compound & symmetry & case & functional & electron work function [eV] \\
\hline
GdCdIn2 & Cmcm & (001) surface & DFT (r2SCAN) & 3.7 \\
ZrReSi & P-62m & (10-10) surface & DFT (r2SCAN) & 4.0 \\
LaSc2O4 & Cmcm & (110) surface & r2SCAN+rVV10 & 3.2 \\
HfBi2 & P-3m1 & (0001) surface & r2SCAN+D4 & 4.3 \\